DFT results

With r2SCAN+rVV10//rev-vdW-DF2, we obtain for the reaction Ru(PhEt)(chd)* → Ru(cyclo[C(CH2CH2)CHCHCHCHCH])(chd)* + H* on Ru(10-15) precovered with 5.9 CO per nm² (1.69 nm² cell, PhEt: ethylbenzene, chd: 1,3-cyclohexadiene) (remark: the same calculation in rev-vdW-DF2 missed its lab check on clean surfaces' barriers) an energy of the activated complex relative to the reactant in the gas phase of -4.61 eV and a transition-state destabilisation relative to the clean surface, both energies referenced to the gas (positive = less stable) of 1.10 eV.
Calculations on the reaction Ir(hfac)(CO)2* → Ir(CO)2* + hfac* on Ir(111) precovered with 11.2 Al per nm² (1.61 nm² cell, hfac: hexafluoroacetylacetonate) with RPBE//rev-vdW-DF2 (remark: the surface itself rearranges; the search may have missed a lower arrangement of the layer; the saddle is mainly another motion than the bond's breaking; further bonds break past the saddle) yield an energy of the activated complex relative to the reactant in the gas phase of -3.36 eV.